Computed values

Formula  System  Method  d$_{NN}$(Ar–Se) at q = 0 [angstrom]
paraguanajuatite (Bi$_2$Se$_3$)  interstitial Ar atom  hybrid DFT (HSE06)  3.02